First-principles data

Ir/F/Ir sandwich with fcc (111) leads and an F coverage of 12.1 atoms/nm², listed from the bottom up, close-packed rows parallel, the two leads twinned | PBEsol + Landauer transport (remark: the same calculation in r2SCAN missed its lab check on sharp joins of pure metals; an idealized interface) | resistance-area product: 1.03 fΩ m² | electron reflection coefficient R (mean): 66.2 % | conductance per area from the Landauer formula: 0.6405 ×10¹⁵ S/m²
body-centred cubic W(110) / C / body-centred cubic W(110) stack with C at 3.5 × 10¹⁴ cm⁻², listed from the bottom up, close-packed rows parallel | r2SCAN + Landauer transport (remark: this method missed its lab check on sharp joins of pure metals; an idealized interface) | resistance-area product: 0.597 fΩ m² | electron reflection coefficient R (mean): 32.3 % | conductance per area from the Landauer formula: 0.5417 ×10¹⁵ S/m²
Σ11 (441)/(-2-25)[1-10] asymmetric tilt grain boundary in fcc Rh | r2SCAN + Landauer transport (remark: this method missed its lab check; a lower structure may exist; may depend on the cell's size) | resistance-area product: 0.346 fΩ m² | mean electron reflectivity seen from the (441) grain: 44.0 % | mean electron reflectivity seen from the (-2-25) grain: 45.0 % | conductance per area from the Landauer formula: 1.288 ×10¹⁵ S/m²
Cu/C/Cu sandwich with fcc (111) leads and an C coverage of 3 atoms/nm², listed from the bottom up, close-packed rows parallel, the two leads aligned | r2SCAN + Landauer transport (remark: this method missed its lab check on sharp joins of pure metals; an idealized interface) | resistance-area product: 0.305 fΩ m² | electron reflection coefficient R (mean): 25.4 % | conductance per area from the Landauer formula: 0.8321 ×10¹⁵ S/m²